Simulation summary

Q: What does rev-vdW-DF2 give for the band of the rock of CH3 bonded to N (mixed with the antisymmetric N-C stretch of CH3 bonded to N; the 3rd highest in wavenumber of 3 such; one mode per cell) at the reacting site after the step O-SiMe3* + Sn(NMe2)4 → O-Sn(NMe2)3* + SiMe3(NMe2) (earlier: SiMe3(NMe2) binds at O-H and loses NMe2 as HNMe2) on α-cristobalite SiO2(101) surface with 4.9 single silanol groups per nm² (cell area 1.6 nm²) (remark: such values missed their lab check in r2SCAN+rVV10; the product may have lower forms)?
A: The harmonic vibrational wavenumber ν̃ is 1029 cm^-1.